With HSE06 on r²SCAN geometries, we obtain for an In atom (bonded to 5 O; 2.50 Å from the defect) at interstitial H (charge +1; as a hydroxyl; nearest metals In at 2.5 Å, Ga at 2.5 Å, Zn at 2.5 Å, In at 2.5 Å and In at 3.0 Å) in amorphous InGaZnO4 (remark: such values missed their lab check, which had only other elements; a learned potential made the glass; the sign means little, as η is near 1) a ¹¹⁵In C_Q of -329 MHz.